{"compound": "monoclinic HfNb2Ti3C6", "space_group": "C2/m", "system": "neutral V_{C} center (site 2 of 2), 36-atom host supercell", "method": "DFT-HSE06", "density of states within about 0.4 eV of the Fermi level [states/eV per atom]": 0.201}
{"compound": "tetragonal NbSn2 (100)", "space_group": "I4/mmm", "system": "thickness t = 3.6 Å", "method": "DFT-HSE06", "density of states within about 0.2 eV of the Fermi level [states/eV per atom]": 0.758}
{"compound": "monoclinic ordered Hf0.75Zr0.25O2", "space_group": "Pm", "system": "neutral V_{Zr} center, 48-atom host supercell", "method": "DFT-r2SCAN", "mean outward shift of the defect site's first shell of neighbours [Å]": 0.116, "largest shift of a host atom [Å]": 0.272}
{"compound": "orthorhombic Ca2MgO3 (001)", "space_group": "Immm", "system": "thickness t = 19.5 Å", "method": "HSEsol", "calculated band gap [eV]": 3.24}
{"compound": "monoclinic Mg2TaN3", "space_group": "C2/m", "system": "Zr_{Ta} center, 1 in every 6 substituted", "method": "DFT-r2SCAN", "substitution energy [eV]": 0.84}
{"compound": "Hf4RuRh3", "space_group": "I4/mmm", "system": "(100) surface, 11.3 Å film", "method": "r2SCAN+SOC", "work function [eV]": 4.24}
{"compound": "tetragonal LaNiBN (100)", "space_group": "P4/nmm", "system": "thickness t = 7.4 Å", "method": "DFT-PBEsol", "remark": "doubtful", "density of states within about 0.2 eV of the Fermi level [states/eV per atom]": 0.487}
{"compound": "cubic MgFe2", "space_group": "Fd-3m", "system": "Pb_{Mg} center, 1 in every 8 substituted", "method": "DFT-PBEsol", "density of states within about 0.4 eV of the Fermi level [states/eV per atom]": 0.988, "spin polarisation near the Fermi level [%]": -15.58, "net spin moment of the cell [μB]": 26.82, "largest spin moment on one atom [μB]": 1.806}
{"compound": "orthorhombic ordered Zr0.5Ti0.5Si (100)", "space_group": "Pmn2_1", "system": "thickness t = 7.4 Å", "method": "DFT-r2SCAN", "calculated band gap [eV]": 0.00}
{"compound": "spinel GeCu2O4", "system": "Nb_{Cu} center, 1 in every 8 substituted", "method": "DFT-r2SCAN", "remark": "doubtful", "net spin moment of the cell [μB]": 0.396, "largest spin moment on one atom [μB]": 0.664}
{"compound": "orthorhombic ordered Sn0.25Si0.25Ge0.5 (110)", "space_group": "Imm2", "system": "H-terminated 11.8 Å slab", "method": "DFT-r2SCAN", "distance between the film's outermost nuclei other than H [Å]": 11.37, "shortest distance between two atoms other than H [Å]": 2.372}
{"compound": "monoclinic Mg2Zn3S4O", "space_group": "C2", "method": "DFT-HSE06", "bulk modulus [GPa]": 78}
{"compound": "In3Te", "space_group": "R-3m", "system": "neutral C interstitial, 28-atom cell", "method": "DFT-PBEsol", "density of states within about 0.4 eV of the Fermi level [states/eV per atom]": 0.381}
{"compound": "RuAl2", "space_group": "I4/mmm", "system": "Co substituting for Al, 1 in 32", "method": "PBEsol+DMFT", "largest lasting moment of a d shell in the paramagnet [μB]": 0.971, "largest instantaneous moment of a d shell [μB]": 1.580}
{"compound": "NbPd", "space_group": "P4/mmm", "system": "(110) surface, 9.8 Å film", "method": "r2SCAN+rVV10", "density of states within about 0.2 eV of the Fermi level [states/eV per atom]": 0.937}
{"compound": "monoclinic BaAuO2", "space_group": "C2/m", "method": "DFT-HSE06", "volume [Å³ per atom]": 23.3}
{"compound": "hexagonal CaCuAs (11-20)", "space_group": "P-6m2", "system": "thickness t = 6.1 Å", "method": "mBEEF", "calculated band gap [eV]": 0.00}
{"compound": "monoclinic ZrVS4 (010)", "space_group": "Pc", "system": "thickness t = 18.1 Å", "method": "DFT-PBEsol", "magnetic moment [μB per atom]": 0.17}
{"compound": "V8O", "space_group": "P42/mnm", "method": "DFT-PBEsol", "formation energy [eV per atom]": -0.52}
{"compound": "Co2Si", "space_group": "Pnma", "system": "Sn substituting for Co (site 1 of 2), 1 in 16", "method": "DFT (LDA)", "density of states within about 0.4 eV of the Fermi level [states/eV per atom]": 0.882, "net spin moment of the cell [μB]": 0.013, "largest spin moment on one atom [μB]": 0.003}
{"compound": "monoclinic AgBO2 (001)", "space_group": "C2/c", "system": "thickness t = 11.4 Å", "method": "HSE03", "calculated smallest direct gap [eV]": 3.179}
{"compound": "cubic Li2ZnSi", "space_group": "F-43m", "system": "Na_{Li} center (next to 4 Li and 4 Si), 1 in every 16 substituted", "method": "DFT-HSE06", "calculated widest gap near the Fermi level [eV]": 0.556, "calculated gap between filled and empty levels [eV]": 0.556}
{"compound": "cubic Cs2KCrBr6 (110)", "space_group": "Fm-3m", "system": "thickness t = 7.9 Å", "method": "DFT-HSE06", "largest spin moment on one atom [μB]": 3.016}
{"compound": "trigonal Ti4CuNiAl6", "space_group": "P-3m1", "method": "DFT-PBEsol", "calculated band gap [eV]": 0.00}
{"compound": "triclinic Zr4ZnCdO", "space_group": "P-1", "method": "DFT-PBEsol", "volume [Å³ per atom]": 18.0}
{"compound": "monoclinic HfPt4S2Se8", "space_group": "Cm", "system": "two-dimensional (2D) nanosheet, 2 layers thick", "method": "r2SCAN+D3(BJ)", "remark": "doubtful", "electron affinity [eV]": 4.81}
{"compound": "Sr2InSn", "space_group": "Fm-3m", "system": "neutral Sn vacancy, 32-atom cell, from the pure elements", "method": "DFT-PBEsol", "remark": "doubtful", "formation energy [eV]": 1.63}
{"compound": "monoclinic GeSiC", "space_group": "Cm", "method": "DFT-PBEsol", "density of states within about 0.4 eV of the Fermi level [states/eV per atom]": 0.193}
{"compound": "ZrO2", "space_group": "P42/nmc", "system": "Re substituting for Zr, 1 in 16", "method": "DFT-r2SCAN", "substitution energy [eV]": 8.44}
{"compound": "rhombohedral MgSc4Ag2Zn", "space_group": "R-3m", "system": "Pb_{Mg} center, 1 in every 4 substituted", "method": "BLYP", "density of states within about 0.4 eV of the Fermi level [states/eV per atom]": 1.102}
{"compound": "Sc2Nb3C4", "space_group": "C2/m", "method": "DFT-r2SCAN", "density of states within about 0.4 eV of the Fermi level [states/eV per atom]": 0.324}
{"compound": "rhombohedral Ba2NCl", "space_group": "R-3m", "system": "O_{Cl} center, with 14.3% oxygen", "method": "DFT-PBEsol", "net spin moment of the cell [μB]": 1, "largest spin moment on one atom [μB]": 0.158}